[hybrid DFT (HSE06)] wurtzite AlN [P63mc], B on Al's site next to Ca on Al's site, charge 0, spin 1/2, about Cs symmetry, nucleus: Al with 4 N at 1.88 to 1.90 Å, 4.59 Å from the atom with the most spin, mean of 2 alike: ²⁷Al C_Q = 1.02 MHz, η_Q = 0.83, integrated spin magnetization in the atom's Voronoi volume = 0.004 electrons, p-projected spin magnetization within the atom's PAW sphere = 0.002 electrons, d-orbital spin population in the atom's PAW sphere = 0.001 electrons
[DD-PBE0 on HSE06 geometries] α-Al₂O₃ [R-3c, rhombohedral], Ge on the Al site paired with Mg on the Al site, charge +1, spin 1/2, about C1 symmetry, nucleus: Al with 6 O at 1.83 to 2.01 Å, 1.85 Å from the atom with the most spin (remark: HSE06, which gave the structure, may spread the hole too far): ²⁷Al C_Q = 2.52 MHz, integrated spin magnetization in the atom's Voronoi volume = -0.008 electrons